Computed values

With DFT-PBE, we obtain for LiSbO3 in C2/m a formation energy from the elements of -1.65 eV per atom. Calculations on monoclinic AuPS4 in C2/c with r2SCAN+rVV10 yield a magnetic moment per atom of 0.00 Bohr magnetons per atom. With DFT (r2SCAN), we obtain for orthorhombic ordered In0.5Ga0.5I in Pmma a volume per atom of 35.6 A^3/atom. Calculations on tetragonal Ca2FeClF6 in P4/mmm with PBE with spin-orbit coupling in second variation yield an orbital part of the moment on the most strongly magnetic atom with the Perdew-Burke-Ernzerhof functional of 0.028 Bohr magnetons.